Formula & Symmetry & Case & Method & Remark & Result \\
\hline
CaZrO2I2 & P4mm & at a pressure of 2 GPa & DFT (PBEsol) & doubtful & harmonic mean of the directional hole effective masses 0.670 m_e \\
yttrium scandium gallium oxide (YScGa2O6) & P21/c & - & GLLB-SC & - & harmonic mean of the directional hole effective masses 1.535 m_e \\
ordered Mg0.8Zn0.2O & I4/mmm & - & r2SCAN meta-GGA & - & harmonic mean of the directional hole effective masses 0.866 m_e \\
scandium lutetium aluminum oxide (Sc2LuAlO6) & P-6m2 & at a pressure of 6 GPa & DFT (PBEsol) & - & harmonic mean of the directional hole effective masses 1.265 m_e \\
α-cristobalite SiO2 & P41212 & - & r2SCAN+rVV10 & - & harmonic mean of the directional hole effective masses 1.996 m_e \\
titanium nickel gallium phosphide (Ti2Ni2GaP) & R3m & - & r2SCAN meta-GGA & doubtful & harmonic mean of the directional hole effective masses 0.928 m_e \\
cadmium zinc sulfide (CdZn5S6) & P3m1 & under biaxial strain of +3% in the (0001) plane & PBEsol+D3 & - & harmonic mean of the directional hole effective masses 0.531 m_e \\
zirconium titanium tin sulfide (ZrTiSn2S8) & - & two-dimensional structure & DFT (PBE) & - & harmonic mean of the directional hole effective masses 0.667 m_e \\
wurtzite AlN & P63mc & - & r2SCAN meta-GGA & - & harmonic mean of the directional hole effective masses 0.704 m_e \\
ScBN2 & P3m1 & cell parameters taken from AlBN2 & r2SCAN meta-GGA & - & harmonic mean of the directional hole effective masses 1.015 m_e \\
LaSc2BiO6 & R3 & - & DFT (PBEsol) & - & harmonic mean of the directional hole effective masses 9.059 m_e; G_Hill 64.66 GPa; E_Hill 165.7 GPa; elastic stiffness constant C11 258.8 GPa; elastic stiffness constant C12 127.1 GPa \\
Hf2ZrTiS8 & P2/m & -2% biaxial strain in the (001) plane & PBE+D3(BJ) & doubtful: the gap is so narrow that the bands may be inverted & harmonic mean of the directional hole effective masses 0.333 m_e \\